Computed values

monoclinic La3Ge3Cl2 (space group C2/m)
functional: HSE06+SOC
ratio of electrical conductivity to relaxation time at 300 K without doping: 86 ×10¹⁸ per Ω m s
ratio of electrical conductivity to relaxation time at 600 K without doping: 86 ×10¹⁸ per Ω m s
ratio of electrical conductivity to relaxation time at 900 K without doping: 85 ×10¹⁸ per Ω m s

tetragonal In2SiTe (space group I-42d), n-type carriers
functional: r2SCAN+SOC
remark: The undoped crystal's own electrons and holes change the coefficient by 10 μV/K or more up to 10¹⁸ per cm³ at 900 K, and the second set's often at heavier doping and lower temperature too. Those values hang on the gap, and on giving electrons and holes the same relaxation time. r2SCAN usually makes a gap too narrow. HSE06 gives these bands a gap of 0.98 eV
peak τ-scaled power factor σS²/τ at 300 K: 12 ×10¹⁰ W/(m K² s)
peak τ-scaled power factor σS²/τ at 600 K: 42 ×10¹⁰ W/(m K² s)
peak τ-scaled power factor σS²/τ at 900 K: 80 ×10¹⁰ W/(m K² s)

CaNiSi2O6 (space group C2/c)
functional: r2SCAN+U
root mean square displacement (RMSD) of Ca along the crystallographic a axis at 298 K: 0.099 Å
b-axis RMS displacement of Ca at 298 K: 0.075 Å
r.m.s. amplitude of thermal vibration of Ca along the c-axis at T = 298 K: 0.083 Å
root mean square displacement (RMSD) of Ni along the crystallographic a axis at 298 K: 0.067 Å
b-axis RMS displacement of Ni at 298 K: 0.067 Å
r.m.s. amplitude of thermal vibration of Ni along the c-axis at T = 298 K: 0.064 Å

PtN2S2 (space group C2/m), electrons
functional: HSE06+SOC
S (600 K, doping 1e+18 cm⁻³): -789 μV/K
S (600 K, doping 1e+19 cm⁻³): -591 μV/K
S (600 K, doping 1e+20 cm⁻³): -393 μV/K
S (600 K, doping 1e+21 cm⁻³): -196 μV/K

rhombohedral KTl2UI6 (space group R3)
functional: r2SCAN+U
maximum phonon wavenumber: 131 cm⁻¹
highest zone-center longitudinal optical phonon frequency: 131 cm⁻¹
average phonon frequency ⟨ω⟩: 60 cm⁻¹
Debye temp. (from avg. phonon frequency): 114 K
widest phononic band gap: 11 cm⁻¹
E_ZPE: 11.1 meV atom⁻¹

monoclinic PdSiSe3 (space group C2/m), at a temperature of 600 K
functional: r2SCAN+rVV10
size of cubic forces relative to harmonic forces in per cent for classical thermal motion: 23
four-phonon share of heat-carrying phonon scattering in per cent: 21
wave-like tunneling share of κ_L in percent: 2

monoclinic Ag6TeS2 (space group C2/m)
functional: r2SCAN+rVV10
remark: has imaginary modes; without LO-TO splitting
highest Γ-point phonon frequency: 289 cm⁻¹

tetragonal AgZn2InTe4 (space group I-42m)
functional: r2SCAN
remark: signs depend on the cell's orientation
second-order NLO tensor element d14: 93.2 pm/V